Calculated properties

crystal  space group  functional  result
ZnGa2TiN4  P-42m  r2SCAN  density 5.50 g/cm³; energy above competing phases 50 meV/atom; cohesive energy 4.68 eV/atom
Na2MgF4  C2/m  rev-vdW-DF2  volume 14 Å³/atom
TlAu(CN)4  C2/m  r2SCAN, of the electrons alone, at long wavelengths  refractive index 1.667; birefringence 0.253
Cd2SeCl2  P-3m1  r2SCAN+D4  volume 24 Å³/atom
vanadium dioxyfluoride  Cc  r2SCAN+rVV10  density 3.62 g/cm³; cohesive energy 5.55 eV/atom
ScPd5H4  C2  PBEsol  phonon-limited resistivity at 300 K 20 μΩ cm
La3Pt  Pnma  r2SCAN  formation energy -0.7 eV/atom
NaLaGe2O6  Pmn21  r2SCAN  formation energy -2.3 eV/atom